{"compound": "Al1 As6 Ga4 In1", "space_group": "Cm", "method": "SevenNet-0+D3(BJ) (machine-learned potential)", "V/N [Å³/atom]": 23.7}
{"compound": "Ga3P2As", "space_group": "P3m1", "method": "PET-MAD-S 1.6 (machine-learned potential)", "V/N [Å³/atom]": 21.1}